Simulation summary

formula, symmetry, method, ΔHf [eV atom⁻¹]
BaPbTi2O6, P3m1, r²SCANh, -3.0